First-principles data

reaction IrO₂I(g) → IrO₂(g) + I(g); ωB97M-V//ωB97X-D3(BJ) (remark: not checked against measurements); bond dissociation energy at 0 K 2.34 eV
bare Ru(0001), reaction [C6H5N]H* + Ru(EtCp)(NC4H4) → [C6H5N]Ru(NC4H4)* + EtCpH (Ru(EtCp)(NC4H4) = (ethylcyclopentadienyl)(pyrrolyl)ruthenium) at a full inhibitor layer of aniline (bound by aniline → C6H6N* + ½ H2; 1.9 per nm²), 1.57 nm² cell, gas at 10 Pa; transition-state theory on optB88-vdW//r²SCAN+rVV10 (remark: not checked against measurements; a higher saddle may lie on the way; other bonds change too; with estimated vibrations); base-10 logarithm of the unimolecular rate constant from the adsorbed state in s⁻¹ at 250 °C -4.7
reaction HI* + O* → OH* + I* on Si-terminated MnP-type RhSi(011) (axes b < a < c); optB88-vdW//rev-vdW-DF2 (remark: not checked against measurements); surface reaction energy ΔE, each adsorbate in its own cell -2.28 eV
amorphous In-Ga oxide (In:Ga = 1:1), O atom (neighbours Ga at 1.84 Å (which has 4 O), Ga at 2.01 Å (5 O), In at 2.08 Å (6 O); 2.77 Å from the defect) at an O vacancy (charge +2; the missing O was bonded to 2 In and 1 Ga; nearest metals In at 2.1 Å, In at 2.4 Å, Ga at 2.6 Å, Ga at 3.6 Å and In at 3.7 Å), 1 eV broadening, energy scale calibrated to ZnO's measured peak; r²SCAN with half a core hole (remark: not checked against measurements; a learned potential made the glass; includes a lasting rearrangement of the glass); oxygen K-edge photoabsorption cross section at peak 1 of 3 1.06 Mb; O K-edge XAS peak cross-section (peak 2 of 3) 1.10 Mb; maximum cross-section of the 3rd of 3 peaks in the O K-edge absorption spectrum 0.55 Mb
aqueous cleavage of the Si-H bond of Si(SiH3)3-H (a cluster model of silicon) by water (helped by F⁻), 3 further explicit waters, etchant at 1 mol/L, associative path; r²SCAN-D4/SMD//B3LYP-D4 (remark: this method missed its lab check); Gibbs free energy of activation ΔG‡ at 25 °C for the greatest climb from the reactants or any previously reached minimum 132.9 kJ/mol; log10 of the per-bond transition state theory rate in s⁻¹ at 25 °C in 1 M etchant -10.5
bare W(110), surface W atom (bonded to H and 10 W, and to N and Zr of the adsorbate; level with the adsorbate-free surface's top heavy atom) beside reacted Zr(NMe2)4 (split into C8H23N4Zr (on W) and H (on W)), coverage 0.88 per nm²; PBEsol ΔSCF on r²SCAN+rVV10 geometries (remark: its lab check passed, but had no case like this; other products may be lower); W 4f7/2 core-level binding energy relative to EF (calibrated against one experimental peak) 31.30 eV; W 4f7/2 chemical shift referenced to the substrate's own W 4f7/2 line -0.09 eV
MoP (P6̄m2), cobalt replacing phosphorus (CoP); optB86b-vdW on r²SCAN geometries; local magnetic moment on Co 0.91 μ_B
SiO₂ on Si₀.₇₅Ge₀.₂₅(110) biaxially strained to the Si lattice constant, Si atom (bonded to 4 O at 1.57 to 1.81 Å; 0.0 Å from the defect's centre; 4.0 Å into the amorphous SiO2 from the interface) at a Si dangling bond (backed by three O) (charge +1; 4.0 Å into the amorphous SiO2 from the interface) in a stack; HSE06 ΔSCF (remark: atoms' shifts narrowly missed their lab check; one small model of the interface; atoms move off their sites; the frozen core made Si's shifts 12% too large in test molecules; includes this model's interface dipole); Si 2p CLS vs. the mean BE in the defect-free Si₀.₇₅Ge₀.₂₅ interior 5.21 eV
amorphous HfO2 with 6.7 OH per nm², reaction Hf(NMe2)4 → HfC8H24N4(H)* (in which the surface's O-H bond parts, with what it took from the surface in brackets; Hf(NMe2)4 = tetrakis(dimethylamido)hafnium) at a full inhibitor layer of methanesulfonic acid (bound by MeSO3H + OH* → CH3SO3* + H2O; 4.2 per nm²), 1.19 nm² cell, gas at 10 Pa; transition-state theory on optB88-vdW//r²SCAN+rVV10 (remark: not checked against measurements; one patch of a glass that a learned potential made; other bonds change too; with estimated vibrations); base-10 logarithm of the unimolecular rate constant from the adsorbed state in s⁻¹ at 250 °C 0.1
oxidative attack by aqueous H₂O₂ on the Ge–H bond of the Ge model cluster GeH(GeH₃)₂-H, 3 further explicit waters, etchant at 1 mol/L, one-step oxidation; ωB97M-V/C-PCM//B3LYP-D4 (remark: this method missed its lab check; B3LYP-D4 and ωB97M-V disagree, so the saddle may be misplaced; probably too high, as this functional overestimates saddles with a long O-O bond; ωB97M-V's barriers for Ge and SiGe are far above those from measured etch rates); Gibbs free energy of activation ΔG‡ at 25 °C for the greatest climb from the reactants or any previously reached minimum 172.5 kJ/mol; log10 of the per-bond transition state theory rate in s⁻¹ at 25 °C in 1 M etchant -17.4
zincblende BN, tin replacing boron (SnB); DFT-r2SCAN; net atomic charge of Sn from Bader analysis, defect charge state +1 2.23 e
the reaction Rh(CH3)(CO)2* → Rh(CO)2* + CH3* on Rh(111); harmonic transition-state theory on r²SCAN+rVV10//rev-vdW-DF2 (remark: the same calculation in rev-vdW-DF2 missed its lab check on barriers; the slab's lower magnetic state isn't used); log10 of the forward rate constant in s⁻¹ at 200 °C 10.1; log10 of the forward rate constant in s⁻¹ at 300 °C 10.5; log10 of the forward rate constant in s⁻¹ at 400 °C 10.7; lg(k_rev/s⁻¹) at 300 °C, site-normalised, unit coverages 8.8
clean molybdenum (110) surface, reaction [C4H7O]* + Ru(EtCp)2 → EtCp* + [C4H7O]Ru(EtCp)* (Ru(EtCp)2 = bis(ethylcyclopentadienyl)ruthenium) at a full inhibitor layer of butanal (bound by butanal → C4H7O* + ½ H2; 5.9 per nm²), less one molecule per cell,, 1.54 nm² cell, gas at 10 Pa; transition-state theory on optB88-vdW//r²SCAN+rVV10 (remark: not checked against measurements; from a constrained structure, not a true saddle; the final products' energy is unknown; with estimated vibrations); log10 of the net turnover frequency in s⁻¹ at 150 °C, neglecting competing reactions -63.1; log10 of the net turnover frequency in s⁻¹ at 250 °C, neglecting competing reactions -51.3; log10 of the net turnover frequency in s⁻¹ at 350 °C, neglecting competing reactions -43.3
TiN(111) with a full monolayer of O at the next-layer N lattice sites and 1/3 ML H bonded to O, reaction C5H13O3Si* + H* → C5H14O3Si at a full inhibitor layer of trimethoxy(propyl)silane (bound by Si(nPr)(OMe)3 + H* → SiC5H13O2* + CH4O; 1.8 per nm²), 1.62 nm² cell; RPBE//r²SCAN+rVV10 (remark: r2SCAN+rVV10 missed its lab check on layers' densities and losses); ΔE‡ 1.74 eV; ΔE_rxn to the adsorbed products 1.59 eV; ΔEr (gaseous product desorbed) 0.79 eV; by-product desorption energy -0.80 eV
freestanding (101)-oriented ZrO₂ thin film 16 cation layers thick, cut from the ferroelectric orthorhombic Pca2_1 phase, polar axis c, bare, faces named by its polarization as cut; r²SCAN on r²SCAN+rVV10 geometries (remark: not checked against measurements); energy of the parent bulk crystal relative to the bulk monoclinic (P21/c) phase 50.0 meV per cation
Nb (Im3̄m), isolated [111] nanowire with a diameter of 0.99 nm, made, 12 atoms per repeat; PBEsol on rescaled r²SCAN geometries (remark: the relaxation wasn't fully converged; functionals differ widely on its moments); DOS at EF 1.56 states/(eV atom)
carbon-doped oxide (SiCOH) with one CH3 per Si (amorphous Si₂₂C₂₂O₃₃H₆₆ model), reaction Si-O + H2 → Si-H + H-O of one molecule with one Si-O bond, at one 1.63 Å bond picked for a low product, with the attacked Si bonded to 3 O and 1 C, and the leaving O to 2 Si at an angle of 135° to the bond; PBE0-D3(BJ) on r²SCAN+rVV10 geometries (remark: barely checked against measurements; the glass is a bond-switching model; probably about 0.2 eV too low, to judge by coupled cluster on molecules); reaction barrier measured from the free molecule and the empty glass 2.48 eV; activation barrier ΔE‡ referenced to the molecule's most stable precursor state at the bond 2.26 eV
the Si adatom on Si-terminated CsCl-type RuSi(210), ideal cut, lowest-energy termination; DFT-r2SCAN (remark: not checked against measurements; this ideal face wouldn't be stable in equilibrium); Vineyard hopping prefactor ν, [001] direction 11 THz; ν_imag at the saddle point (magnitude), along [001] 4.4 THz
amorphous SiO₂ surface bearing 4.1 OH groups per nm², reaction O-[C6H15Si]* + Ru(EtCp)2 → O-Ru(EtCp)* + [C6H15Si]EtCp (Ru(EtCp)2 = bis(ethylcyclopentadienyl)ruthenium) at a full inhibitor layer of butyl(dimethylamino)dimethylsilane (bound by SiMe2(nBu)(NMe2) + H* → SiC6H15* + C2H7N; 2.1 per nm²), 1.45 nm² cell, gas at 10 Pa; transition-state theory on r²SCAN+rVV10 (remark: not checked against measurements; from a constrained structure, not a true saddle; one patch of a glass that a learned potential made; the final products' energy is unknown; the slab has a lower form; with estimated vibrations); log10 of the net turnover frequency in s⁻¹ at 150 °C, neglecting competing reactions -47.5; log10 of the net turnover frequency in s⁻¹ at 250 °C, neglecting competing reactions -39.1; log10 of the net turnover frequency in s⁻¹ at 350 °C, neglecting competing reactions -33.3
am-Ga₂O₃, O atom (bonded to 3 Ga at 1.83 to 2.05 Å), defect-free, quenched sample 1; HSE06 on r²SCAN geometries (remark: such values missed their lab check; a learned potential made the glass); ¹⁷O QCC (C_Q) -5.35 MHz
single Pt atom on freestanding 1H-WSe₂ monolayer with two adjacent Se vacancies in the top Se layer; HSE06+rVV10 on r²SCAN+rVV10 geometries (remark: the same calculation in r2SCAN+rVV10 missed its lab check); adsorption energy at the most stable site, relative to the isolated atom (positive = bound) 6.00 eV; energy relative to an adatom on the pristine sheet at its deepest site -3.42 eV
a-InGaZnO (In:Ga:Zn = 5:1:6), Zn atom (bonded to 4 O; 3.21 Å from the defect) at an O vacancy holding two H (charge +2; as one H on metal and a hydroxyl; the missing O was bonded to 2 In and 1 Ga; nearest metals Ga at 1.7 Å, In at 2.1 Å, Zn at 3.2 Å, In at 3.3 Å and Zn at 3.4 Å); DFT-r2SCAN (remark: such values missed their lab check; a learned potential made the glass); nuclear quadrupole coupling constant C_Q of ⁶⁷Zn -19.9 MHz; EFG tensor asymmetry 0.52
ML GaS atop polar ML CuInP₂S₆, √3×√3 on 1×1 cells, rotated by 30°, the polar layer strained to fit, as the polar layer's dipole switches from away from GaS to toward it; rev-vdW-DF2 with spin-orbit coupling (remark: not checked against measurements); relative electrostatic potential shift ΔV_avg (GaS atomic-site average minus polar-layer atomic-site average) 0.490 V
a-InGaZnO (In:Ga:Zn = 3:2:1), Zn atom (neighbours O at 2.00, 2.02, 2.02, 2.08 and 2.25 Å; nearest metal Zn at 2.97 Å; 2.31 Å from the defect) at interstitial H (charge 0; as H on metal; nearest metals Zn at 1.7 Å, Zn at 2.3 Å, Ga at 2.9 Å, Ga at 3.2 Å and Ga at 3.3 Å); DFT-r2SCAN (remark: a learned potential made the glass; the structure isn't a minimum in HSE06; the isotropic part lacks core polarization; this form is never the stable one in HSE06); ⁶⁷Zn Fermi contact coupling constant -9.0 MHz; ⁶⁷Zn hyperfine principal value (smallest in magnitude) -6.0 MHz; intermediate-magnitude principal value of the ⁶⁷Zn hyperfine tensor -10.2 MHz; ⁶⁷Zn hyperfine principal value (largest in magnitude) -10.7 MHz